Computed values

IrAl5Cu in P-6m2
functional: SevenNet-0 (machine-learned potential)
elastic modulus C44: 25.97 GPa
Poisson's ratio (Hill): 0.384
vL (polycrystal): 5.086 km/s
vt (polycrystal): 2.210 km/s
ΘD (elastic): 300.4 K